DFT results

MgZnV<sub>2</sub>F<sub>10</sub> (C2) / PBE0 / largest spin moment on one atom 1.514 μB